Calculated properties

A neutral Te vacancy (site 3 of 4) in CuGa5Te8 [C2] (42-atom cell, from the pure elements) was studied in LDA (remark: doubtful: it includes the strain energy of another functional's geometry), where its defect formation energy equals 2.1 eV.
A neutral bromine vacancy (site 1 of 2) in Cu$_2$HgBr$_3$I [Cm] (35-atom simulation cell, with respect to the elemental phases) was studied in PBEsol, where its defect formation energy equals 1.7 eV.
Within PBEsol, a neutral zinc-on-silicon antisite defect in BaZn$_2$GeSi [I4mm] (25-atom simulation cell, with respect to the elemental phases) is found to have a defect formation energy of 0.3 eV.
Within r²SCAN+rVV10, a neutral hydrogen vacancy (site 1 of 2) in K$_4$H$_3$Cl [Cmmm] (48-atom simulation cell, with respect to the elemental phases) is found to have a defect formation energy of 1.2 eV.
Within PBEsol+D3, a neutral phosphorus vacancy (site 2 of 2) in In$_8$N$_3$P$_2$As$_3$ [Pm] (32-atom simulation cell, with respect to the elemental phases) (remark: doubtful: it includes the strain energy of another functional's geometry) is found to have a defect formation energy of 1.3 eV.
A neutral silver self-interstitial in AgCuIn$_4$ [Fmmm] (24-atom simulation cell, with respect to the elemental phases) was studied in PET-OMat-S (machine-learned potential), where its defect formation energy equals 0.4 eV.
Within r2SCAN, a neutral O interstitial in Si7CGe6 [R3] (28-atom cell, from the pure elements) is found to have a defect formation energy of -2.2 eV.
Within PBEsol, a neutral boron interstitial (B_i) in BCl2CsO3Zn2 [R32] (36-atom cell, from the pure elements) is found to have a defect formation energy of 3.3 eV.
A neutral Cu vacancy in W2RuCuAl4 [Pmm2] (32-atom cell, from the pure elements) was studied in r2SCAN, where its defect formation energy equals 1.2 eV.
A neutral zinc-on-mercury antisite defect (site 1 of 2) in ordered Mg$_{0.2}$Hg$_{0.4}$Zn$_{0.4}$Te [Cm] (30-atom simulation cell, with respect to the elemental phases) was studied in r²SCAN+SOC (remark: doubtful: it includes the strain energy of another functional's geometry), where its defect formation energy equals -0.7 eV.
Neutral interstitial lithium in ordered Mg$_{0.375}$Cd$_{0.625}$S$_{0.75}$Se$_{0.25}$ [Cm] (32-atom simulation cell, with respect to the elemental phases) was studied in PET-MAD-S 1.6 (machine-learned potential), where its defect formation energy equals -0.6 eV.
A neutral oxygen vacancy (site 4 of 4) in BaNpP$_2$O$_8$ [C2/c] (48-atom simulation cell, with respect to the elemental phases) was studied in HSE06 (remark: doubtful: it includes the strain energy of another functional's geometry), where its defect formation energy equals 4.8 eV.
Within PET-OMat-S (machine-learned potential), a neutral Zr-on-Hf antisite in Co6Hf2ZrSi6 [C2/m] (30-atom cell, from the pure elements) is found to have a defect formation energy of -0.2 eV.
Within r²SCAN+SOC, a neutral Ag interstitial in Au12Ag3Cu [P4/mmm] (32-atom cell, from the pure elements) (remark: doubtful: it includes the strain energy of another functional's geometry) is found to have a defect formation energy of 2.9 eV.
Neutral interstitial oxygen in MgZr$_3$N [Pmmm] (30-atom simulation cell, with respect to the elemental phases) was studied in r²SCAN+D3(BJ)-ATM, where its defect formation energy equals -5.2 eV.
Within PET-OMAD-S (machine-learned potential), a neutral Rh-on-Zn antisite in Ca2Rh3Zn [R-3m] (24-atom cell, from the pure elements) is found to have a defect formation energy of 0.2 eV.
A neutral hafnium-on-zinc antisite defect (site 3 of 4) in HfZr$_2$NbZn$_8$ [Cm] (36-atom simulation cell, with respect to the elemental phases) was studied in LDA (remark: doubtful: it includes the strain energy of another functional's geometry), where its defect formation energy equals 0.3 eV.
Within PBEsol, a neutral aluminum-on-arsenic antisite defect (next to 4 Al) in ordered In$_{0.2}$Al$_{0.8}$P$_{0.4}$As$_{0.6}$ [I$\bar{4}$m2] (30-atom simulation cell, with respect to the elemental phases) (remark: doubtful) is found to have a defect formation energy of 3.9 eV.
Within LDA, a neutral silver-on-tin antisite defect in Ag$_4$Sn$_3$Se$_8$ [R$\bar{3}$m] (30-atom simulation cell, with respect to the elemental phases) (remark: doubtful: it includes the strain energy of another functional's geometry) is found to have a defect formation energy of 1.0 eV.
A neutral palladium-on-yttrium antisite defect in YPdBC [P4/nmm] (32-atom simulation cell, with respect to the elemental phases) was studied in LDA (remark: doubtful: it includes the strain energy of another functional's geometry), where its defect formation energy equals 5.1 eV.
A neutral oxygen vacancy (next to 2 Ta) in ordered KTa$_{0.75}$Nb$_{0.25}$O$_3$ [Im$\bar{3}$m] (40-atom simulation cell, with respect to the elemental phases) was studied in r²SCAN+D3(BJ) (remark: doubtful: it includes the strain energy of another functional's geometry), where its defect formation energy equals 6.4 eV.
A neutral phosphorus vacancy (5-fold site) in La$_3$Cu$_4$P$_4$O$_2$ [I4/mmm] (26-atom simulation cell, with respect to the elemental phases) was studied in HSE06 (remark: doubtful: it includes the strain energy of another functional's geometry), where its defect formation energy equals 1.3 eV.
Within r²SCAN+SOC, a neutral Au vacancy in Pd6Au2Ag [C2/m] (36-atom cell, from the pure elements) (remark: doubtful: it includes the strain energy of another functional's geometry) is found to have a defect formation energy of 1.6 eV.
Within AM05, neutral interstitial oxygen in CaAg$_2$Cu$_9$ [C2/m] (36-atom simulation cell, with respect to the elemental phases) (remark: doubtful: it includes the strain energy of another functional's geometry) is found to have a defect formation energy of -1.0 eV.